Q: What does evGW0 give for K2Se3 [Cmc21]?
A: The calculated band gap is 2.20 eV.

Q: What does r2SCAN+U give for Ra₂CoPdO₄ [I4/mmm, #139]?
A: The volume is 16.6 Å³/atom.

Task: estimate the r2SCAN+rVV10 result for CsYI3 [P63/mmc].
Answer: density 4.58 g/cm³, energy above competing phases 82 meV/atom and cohesive energy 3.44 eV/atom

Task: estimate the DFT (r2SCAN) result for Ba₂CeWO₆ [Fm-3m, #225].
Answer: formation energy -3.03 eV/atom

Q: What does a learned potential, on a structure that the potential relaxed and DFT didn't give for K2W3Mo3Te6 [P21/m]?
A: The volume by a learned potential, on a structure that it relaxed and DFT didn't is 36.72 Å³ per atom, the formation energy by a learned potential, on a structure that it relaxed and DFT didn't is -0.343 eV per atom and the energy above rivals by a learned potential, on a structure that it relaxed and DFT didn't is 102 meV per atom.

Q: What does r2SCAN+rVV10 give for GdThO₂N [P-3m1, #164]?
A: The density is 9.57 g/cm³ and the cohesive energy is 7.44 eV/atom.

Task: estimate the r2SCAN+U result for K₃Ni₂F₁₀ [Pmmm, #47].
Answer: calculated band gap 0.00 eV

Task: estimate the DFT-PBE result for Sc₃W₁₅Au₂ [P4/mmm, #123].
Answer: formation energy -0.13 eV/atom